Simulation summary

At the r2SCAN meta-GGA level, the Mössbauer hyperfine parameters of 99Ru in SrLa₂Ru (R3m, No. 160) shows an isomer shift against Ru metal (Ru) of 0.34 mm/s, a quadrupole coupling (Ru) of -0.28 mm/s, a field gradient Vzz (Ru) of -3.64 ×10²¹ V/m² and a field gradient's asymmetry (Ru) of 0.00.